DFT results

Formula, System, Functional, Remark, Activation energy [eV], Transition-state energy relative to the adsorbed products [eV]
otherwise H-terminated Si(001)-(2×1), "reaction CH2CH(CH3)2* → H* + CH2C(CH3)2(g) (β-hydride elimination; the group's β H atom goes to the Si atom that bore the alkyl) at the two atoms of one dimer (Si-CH2CH(CH3)2 and Si-H), 2.36 nm² surface cell", RPBE//r²SCAN+rVV10, not checked against measurements, 2.90, 2.24